First-principles data

tetragonal CoRuSn4 (I422) by r2SCAN => plasma frequency 3.34 eV, rms Fermi velocity 5.24 ×10⁵ m/s, resistivity times mean free path 25.4 ×10⁻¹⁶ Ω m², lowest plasma frequency 3.07 eV, highest plasma frequency 3.46 eV, resistivity times mean free path along best axis 25.1 ×10⁻¹⁶ Ω m²